First-principles data

- AlB3P3As (Pm, no. 6): PBEsol average volume per atom 14.1 Å³/atom
- HfNi6Al (P4/mmm, no. 123): PET-OMat-S (machine-learned potential) B_0 185 GPa
- Ca2ZnO3 (P-3m1, no. 164): r²SCAN cell parameter a 3.284 Å, lattice parameter c 7.870 Å, crystal density 4.372 g cm⁻³, mean nearest-neighbour distance 2.284 Å, mean separation ⟨d⟩ between zinc and its 6 closest neighbors 2.220 Å
- Ta2Se (P4/nmm, no. 129), uniaxial [110] strain of -2.4%, laterally clamped: HSE06+D3(BJ) minimum optical phonon frequency ω_min at the Γ point (imaginary modes negative) 74.30 cm-1
- MgIn3 (I4/mmm), on the lattice of TiIn3: HSE06 DOS within ~0.2 eV of E_F 0.326 states/eV per atom, average Fermi velocity 14.40 10⁵ m/s
- LuAsO4 (P2/c, no. 13), constrained to the LuVO4 lattice: PBEsol minimum optical phonon frequency ω_min at the Γ point (imaginary modes negative) 95.14 cm-1, direction-averaged optical dielectric constant 4.503, n_∞ (orientational average) 2.122
- SiGe (P21), -3% uniaxial strain along [100], other dimensions held: DD-r²SCANH computed bandgap energy 1.14 eV [measured: Si0.5Ge0.5 (alloy, amorphous): optical gap = 1.43 eV (film, hydrogenated a-Si,Ge:H, about 50 at.% Ge, magnetron sputtered, Tauc plot)]
- CaZrPd2 (P4/mmm, no. 123): r²SCAN ρ_0 × λ (∥ c) 15.46 10⁻¹⁶ Ω m²